When In substituting for Mg in CaMgS2 (R-3m) (1 in 7) is calculated with HSE06@PBE, the calculated widest band gap in the vicinity of the Fermi level is 2.380 eV, the calculated electronic gap between occupied and empty levels is 0.730 eV, the net spin magnetic moment per cell is 1 μ_B and the maximum site-projected spin moment is 0.238 μ_B. When a neutral C-on-Si antisite (site 2 of 2) in 4H-SiC (P63mc) (under -0.75% of biaxial strain in the (0001) plane, 32-atom cell) is calculated with r²SCAN, the calculated widest band gap in the vicinity of the Fermi level is 1.733 eV and the calculated electronic gap between occupied and empty levels is 1.733 eV. In experiments on undoped SiC (4H, P63mc), the band gap is 3.26 eV (below 5 K). When ordered Hf0.25Zr0.75O2 (Pmm2) is calculated with HSE06@PBE, the calculated widest band gap in the vicinity of the Fermi level is 6.168 eV and the calculated electronic gap between occupied and empty levels is 6.168 eV. When a neutral S vacancy (site 3 of 4) in Sn4S5Se2Te (Cm) (24-atom cell) is calculated with PBE0@PBE, the calculated widest band gap in the vicinity of the Fermi level is 1.511 eV and the calculated electronic gap between occupied and empty levels is 1.511 eV.